Calculated properties

YScAl2N4 (Pmm2), Pmm2 ordering, 62% unlike pairs by PBEsol -> cell volume per atom 11.5 Å³/atom
Sc4In3N7 (R-3m) by PBEsol -> calculated VBM–CBM gap 0.97 eV
CaCdAsI (Pmm2), on the lattice of CaMgAsI by PBE (remark: without LO-TO splitting) -> ω_max(Γ) 241 cm^-1
Pt4Si3Ge (Pm) by PET-OMAD-S (machine-learned potential) (remark: without LO-TO splitting) -> ω_max(Γ) 401 cm^-1
MnPO4 (Cmcm), (001) in-plane biaxial strain of +1% by PBE -> electronic density of states near the Fermi level (within about 0.4 eV) 0.136 states/eV per atom, spin polarization near the Fermi level 99.91 %, highest spin moment of any atom 3.677 μB, total energy per atom referenced to zero strain 1.354 meV/atom, mean biaxial stress (tension positive) 2.257 GPa
MoO2 (P-3m1) by SevenNet-0 (machine-learned potential) (remark: doubtful: it includes the strain energy of another functional's geometry) -> ΔE relative to Fd-3m -28.03 meV/atom
NbWGeSi3 (Amm2) by PW91 -> ΔH_f -0.27 eV per atom
In5ScN6 (P31m) by PET-OMat-S (machine-learned potential) -> isotropic shear modulus μ (Hill approximation) 53.97 GPa, Young's modulus E in the Hill approximation 141.0 GPa, elastic stiffness c11 198.5 GPa, elastic stiffness c12 91.27 GPa, elastic stiffness c13 79.94 GPa, elastic stiffness c33 193.2 GPa
cubic BaZrO3, (110) in-plane biaxial strain of +2.4%, no out-of-plane cell relaxation by GW (G0W0@PBE) -> calculated VBM–CBM gap 4.24 eV; vs experiment: unstrained BaZrO3 (cubic perovskite, Pm-3m): band gap 5.3 eV
ordered In0.5Ga0.5S0.5Se0.5 (P-6m2) by r2SCAN+D3(BJ) -> calculated smallest direct gap 1.059 eV
MgHg5Se3Te3 (P3m1) by PBEsol -> ΔH_f -0.30 eV per atom
SnGeSi4N8 (Pm) by SevenNet-l3i5+D3(BJ) (machine-learned potential) (remark: without LO-TO splitting) -> ω_max(Γ) 1020 cm^-1
ZB GaAs by PBEsol -> calculated smallest direct gap 0.375 eV; vs experiment: band gap 1.43 eV (bulk)
CdZnSeTe (R3m) by Stillinger-Weber (force field) (remark: without LO-TO splitting) -> ω_max(Γ) 297 cm^-1
WTe3O12 (Pm), using the WMo3O12 cell parameters by r2SCAN+rVV10 (remark: doubtful) -> electronic density of states near the Fermi level (within about 0.4 eV) 0.217 states/eV per atom
Tl3VSe4 (I-43m) by PBEsol -> lowest zone-center optical phonon frequency (negative if imaginary) 30.96 cm^-1, mean high-frequency relative permittivity 10.12, n_∞ (orientational average) 3.180, signed birefringence (n_ε − n_ω) 0.000